Simulation summary

Task: estimate the DFT (PBE) result for TaNb2Ge6 in C222.
Answer: ρ 9.010 g/cm3, mean nearest-neighbor separation 2.688 Å, unit cell dimension a 5.002 Å, b 8.667 Å, length of lattice vector c 6.824 Å and average bond length from Ta to its 10 closest atoms 2.815 Å